DFT results

reaction Ir(EtCp)(CO)2* + O* → Ir(EtCp)(CO)* + CO2* on Ir(111) precovered with 7.4 O per nm², 1.61 nm² cell | optB88-vdW//rev-vdW-DF2 (remark: the same calculation in rev-vdW-DF2 missed its lab check on clean surfaces' barriers) | activation barrier from the separately adsorbed reactants 1.71 eV
*CCCHO + *O → *CCCO + *OH on Rh(100) | rev-vdW-DF2 (remark: this method missed its lab check) | activation barrier from the separately adsorbed reactants 1.38 eV